First-principles data

- Cu₂NiSiO₅ (C2/m, No. 12): Meep, on r2SCAN+U with the gap of HSE06 wire-grid polarizer extinction ratio at 248 nm 6.0 dB, transmission of the wire grid at 248 nm 72 %
- Sc₄AgCd₃ (P4/mmm, No. 123): Meep, on r2SCAN wire-grid polarizer extinction ratio at 248 nm 32.1 dB, transmission of the wire grid at 248 nm 44 %